Calculated properties

orthorhombic Pu$_2$GdH$_8$ (space group Immm)
functional: r2SCAN
number of 5d electrons per gadolinium atom in filled states: 1.8
occupied Gd 5d band centre relative to E$_F$: -4.67 eV
number of 4f electrons per gadolinium atom in filled states: 7.1
occupied Gd 4f band centre relative to E$_F$: -6.10 eV
number of 6d electrons per plutonium atom in filled states: 2.1
occupied Pu 6d band centre relative to E$_F$: -4.95 eV

LaAu2Zn6 (space group P4/mmm)
functional: r2SCAN
number of 5d electrons per lanthanum atom in filled states: 2.4
occupied La 5d band centre relative to E$_F$: -2.52 eV
number of 4f electrons per lanthanum atom in filled states: 0.2
occupied La 4f band centre relative to E$_F$: -2.03 eV
number of 5d electrons per gold atom in filled states: 9.7
occupied Au 5d band centre relative to E$_F$: -5.11 eV

Cr6Ge6Tb (space group Amm2, orthorhombic)
functional: r2SCAN
number of 4p electrons per germanium atom in filled states: 2.9
occupied Ge 4p band centre relative to E$_F$: -3.52 eV

tetragonal Sn$_3$CuPd$_4$Ba$_2$ (space group P-4m2)
functional: r2SCAN
number of 5p electrons per barium atom in filled states: 6.0
occupied Ba 5p band centre relative to E$_F$: -13.41 eV
number of 4d electrons per palladium atom in filled states: 9.4
occupied Pd 4d band centre relative to E$_F$: -3.04 eV
number of 3d electrons per copper atom in filled states: 9.8
occupied Cu 3d band centre relative to E$_F$: -2.17 eV